{"compound": "KNbW2Se6", "space_group": "P-62m", "method": "PET-MAD, harmonic, on a structure that the potential relaxed and DFT didn't", "lowest optical phonon at Γ (negative if imaginary) by a learned potential [cm⁻¹]": 67, "highest phonon at Γ without the LO shift by a learned potential [cm⁻¹]": 317, "lowest phonon among the waves that double the cell (negative if imaginary) by a learned potential [cm⁻¹]": 13, "most imaginary phonon (negative, or 0 if there is none) by a learned potential [cm⁻¹]": 0, "top of the phonon spectrum by a learned potential [cm⁻¹]": 317, "mean phonon frequency by a learned potential [cm⁻¹]": 174}
{"compound": "CsBi2CdO6", "space_group": "P-1", "method": "r²SCAN+rVV10", "formation energy [eV per atom]": -1.19}
{"compound": "LiClO4·H2O", "space_group": "P1", "method": "G0W0@r²SCAN", "least direct gap by G0W0 from r2SCAN [eV]": 10.42, "excess of the least direct gap over the band gap by G0W0 from r2SCAN [eV]": 0.32}
{"compound": "KCo2O4", "space_group": "P2_1/m", "method": "r2SCAN", "volume [Å³ per atom]": 12.1}
{"compound": "CsRhO2", "space_group": "C2/m", "method": "r2SCAN", "shear modulus [GPa]": 14, "Young's modulus [GPa]": 36}
{"compound": "Pb3(CO3)2F2", "space_group": "Cm", "method": "HSE06", "calculated least direct gap [eV]": 5.30}
{"compound": "Fe2NiPd", "space_group": "Pmmm", "method": "r2SCAN", "calculated band gap [eV]": 0.00}
{"compound": "Sm2LuO4I", "space_group": "Cmcm", "method": "PBE", "formation energy [eV per atom]": -3.13}